Calculated properties

bare α-Al2O3 (0001) substrate, surface Al atom (bonded to H and 3 O; 0.6 Å above the adsorbate-free surface's top heavy atom) beside the adsorbed product of the step H2 → H* + H* (H2 dissociates at a bond to H), coverage 0.73 × 10¹⁴ cm⁻²
functional: PBEsol ΔSCF on r2SCAN+rVV10 geometries
remark: its calibration, in a metal, may not carry over; the product may have lower forms
Al 2p3/2 BE (vs. E_vac of the adsorbate-free surface, one-point calibration to experiment): 78.00 eV

AlN(0001), with three F for every four top Al atoms, surface Al atom (bonded to H and 3 N; 1.9 Å below the adsorbate-free surface's top heavy atom) beside intact adsorbed SiH4, coverage 1.00 per nm²
functional: HSE06 ΔSCF on r2SCAN+rVV10 geometries
remark: its lab check passed, but had no case like this; the slab has an unscreened polarization field; the slab's own field lowers the top's lines by roughly 0.55 eV against the substrate's; its calibration, in a metal, may not carry over; a bond of the surface opens
Al 2p3/2 BE (vs. E_vac of the adsorbate-free surface, one-point calibration to experiment): 80.34 eV